According to DFT-PBEsol, the (101) surface of orthorhombic Be₂Rh₃Er in Imma has a surface energy of 2.1 J/m2.
According to DFT-r2SCAN, the (10-17) surface of LiTaN2 in R-3m has a surface energy of 1.1 J/m2.
At the DFT-r2SCAN level, the (110) surface of spinel CuRh2S4 in Fd-3m shows a surface energy of 1.0 J/m2.
According to DFT-r2SCAN, the (031) surface of orthorhombic Nb₅Ge₃B in Pnma has a surface energy of 1.8 J/m2.
At the DFT-r2SCAN level, the (110) surface of Li4TiO4 in Cmcm shows a surface energy of 0.6 J/m2.
According to DFT-r2SCAN, the (001) surface of orthorhombic Nb₈O in Fmmm has a surface energy of 2.2 J/m2.
At the DFT-r2SCAN level, the (210) surface of cubic Al₂Zr in Fd3̄m shows a surface energy of 1.9 J/m2.
At the DFT-r2SCAN level, the (101) surface of orthorhombic NiLu in Pnma (spin-unpolarized) shows a surface energy of 1.4 J/m2.
At the DFT-r2SCAN level, the (010) surface of triclinic Th₃La₅Ge₆ in P1 shows a surface energy of 1.1 J/m2.
At the r2SCAN+rVV10 level, the (0001) surface of hexagonal InYS₂ in P6₃/mmc (remark: may be polar) shows a surface energy of 0.8 J/m2.
At the DFT-r2SCAN level, the (11-20) surface of Sc3InO6 in R3 shows a surface energy of 1.6 J/m2.
At the DFT-r2SCAN level, the (110) surface of cubic AlAuLi₂ in F4̄3m shows a surface energy of 1.0 J/m2.